According to RPBE on rescaled r2SCAN geometries, N_i in trimolybdenum silicide in Pm-3n (p(N2) = 1 bar, compound formation neglected) (remark: not checked against measurements) has a common logarithm of the equilibrium N-to-host atom ratio in solid solution at 100 °C of -39.1, a common logarithm of the equilibrium N-to-host atom ratio in solid solution at 400 °C of -23.4 and a common logarithm of the equilibrium N-to-host atom ratio in solid solution at 800 °C of -16.0.